Computed values

the gas-phase reaction GaCl2Br → GaCl2 + Br | PBE0-D3(BJ) | Ga-Br distance to the leaving ligand in the reactant 2.243 Å | total Wiberg-Mayer bond order to the leaving ligand 1.06 | relaxed force constant of the bond that breaks 229 N/m | Bader charge on the leaving ligand in the reactant -0.46 e | electronic dissociation energy to unrelaxed fragments 359 kJ/mol
the gas-phase reaction GaHBr2 → GaHBr + Br | PBE0-D3(BJ) | Ga-Br distance to the leaving ligand in the reactant 2.264 Å | total Wiberg-Mayer bond order to the leaving ligand 1.07 | relaxed force constant of the bond that breaks 211 N/m | Bader charge on the leaving ligand in the reactant -0.51 e | electronic dissociation energy to unrelaxed fragments 381 kJ/mol
gas-phase reaction GaH2Br → GaH2 + Br | PBE0-D3(BJ) | Ga-Br distance to the leaving ligand in the reactant 2.284 Å | total Wiberg-Mayer bond order to the leaving ligand 1.08 | relaxed force constant of the bond that breaks 199 N/m | Bader charge on the leaving ligand in the reactant -0.55 e | electronic dissociation energy to unrelaxed fragments 409 kJ/mol